Computed values

r2SCAN+rVV10 run on pristine TiN(100), reaction HexSH → C6H13S* + H* (by S-H scission, with the H going to the surface's N; HexSH = hexanethiol), 1.16 nm² periodic slab model (remark: not checked against measurements) finished: reaction energy (from the separated reactants to the adsorbed products) = -1.40 eV
rev-vdW-DF2//r2SCAN+rVV10 run on Si(110) with H termination away from the reaction site, reaction GeH2(g) → GeH2* (addition to dangling bonds; the Ge atom bridges the two sites) at two bonded surface atoms (bare Si and bare Si), 1.25 nm² simulation cell (remark: not checked against measurements) finished: reaction energy (from the separated reactants to the product) = -2.46 eV